Computed values

We ran DFT-r2SCAN on YbAu2Si2 in I4/mmm and found that its total magnetic moment per atom is 0.00 μB/atom. We ran DFT-HSE06 on NiO(OH) in Cmc2_1 and found that its total magnetic moment per atom is 0.00 μB/atom. We ran DFT-r2SCAN on MnTiF6 in R-3 and found that its total magnetic moment per atom is 0.00 μB/atom. When Sr2Cu2MnO2Se2 in I4/mmm is calculated with DFT-r2SCAN, the total magnetic moment per atom is 0.00 μB/atom. When Pb2HgCrO6 in P-1 is calculated with DFT-PBE, the total magnetic moment per atom is 0.00 μB/atom. When LiFeScS3 in P6322 is calculated with DFT-r2SCAN, the total magnetic moment per atom is 0.00 μB/atom. When SrAg2Sn2 in P4/nmm is calculated with DFT-r2SCAN, the total magnetic moment per atom is 0.00 μB/atom. When V2SbI in P-6m2 is calculated with DFT-r2SCAN, the total magnetic moment per atom is 0.00 μB/atom. We ran DFT-PBE on NaHS in P2_1/m and found that its total magnetic moment per atom is 0.00 μB/atom. When MnO(OH)·H2O in P2_1 is calculated with DFT-r2SCAN, the total magnetic moment per atom is 0.00 μB/atom. We ran r²SCAN+U+rVV10 on Cs2TaVBr6 in P-3m1 and found that its total magnetic moment per atom is 0.00 μB/atom. We ran DFT-r2SCAN on Ca2H(BH4)3 in Cm and found that its total magnetic moment per atom is 0.00 μB/atom. We ran DFT-r2SCAN on TaCuAl in Cmcm and found that its total magnetic moment per atom is 0.00 μB/atom. We ran r²SCAN+rVV10 on CaHSBr in P6_3mc and found that its total magnetic moment per atom is 0.00 μB/atom. When Ca3NF3 in Pm-3m is calculated with r²SCANh, the total magnetic moment per atom is 0.00 μB/atom. We ran r²SCAN+rVV10 on CsThCl3F2 in Pnma and found that its total magnetic moment per atom is 0.00 μB/atom.